unsupported (100) nanosheet comprising 2 cationic layers of orthorhombic Pca21-ZrO2, polar axis: c, adsorbates: none; r2SCAN on r2SCAN+rVV10 geometries (remark: not checked against measurements); energy of the crystal that it was cut from relative to the bulk monoclinic (P21/c) phase: 50.0 meV per cation
a free-standing (011) film of 8 cation layers cut from polar orthorhombic (Pca21) HfO2, polar axis c, with 1 × (3 O replaced by 2 N) on each face per 37 Å² cell; PBEsol on r2SCAN+rVV10 geometries (remark: not checked against measurements); energy of the crystal that it was cut from relative to the bulk monoclinic (P21/c) phase: 60.0 meV per cation; vacuum level at the polarization's positive face minus that at its negative face: -1.06 eV
unsupported (001) nanosheet comprising 6 cationic layers of orthorhombic Pca21-Hf0.5Zr0.5O2, polar axis: c, cation order: alternating Hf/Zr planes, H2O uptake per face: 1 per 26 Å² cell, face labels: by as-cut polarization; PBEsol on r2SCAN+rVV10 geometries (remark: not checked against measurements); energy of the crystal that it was cut from relative to the bulk monoclinic (P21/c) phase: 55.8 meV per cation